crystal  space group  system  theory  distance from the P atom to its nearest neighbour, O (charge +5) [Å]  displacement of the P atom from the lattice site (charge +5) [Å]  distance from the P atom to its nearest neighbour, O (charge +3) [Å]  displacement of the P atom from the lattice site (charge +3) [Å]  distance from the P atom to its nearest neighbour, O (charge +1) [Å]  displacement of the P atom from the lattice site (charge +1) [Å]
ZrHfO4  P21  substitutional P on the O site (PO), ordered alloy, Wyckoff position 2a, neighbors: 2 Zr + 1 Hf + 1 O, mean distance 2.21 Å  DFT-r2SCAN  1.59  1.42  1.65  1.14  1.74  0.76